Computed values

Compound & Theory & Remark & Result \\
\hline
Si$_{0.5}$Ge$_{0.5}$/Si(001) interface & HSE06 & the alloy is an ordered stand-in & barrier height for holes going from Si$_{0.5}$Ge$_{0.5}$ to Si 0.38 eV; barrier height for electrons going from Si to Si$_{0.5}$Ge$_{0.5}$ 0.08 eV \\
interface of AlAs grown on (001) GaAs & r2SCAN & - & barrier height for holes going from AlAs to GaAs -0.50 eV; barrier height for electrons going from GaAs to AlAs 0.34 eV \\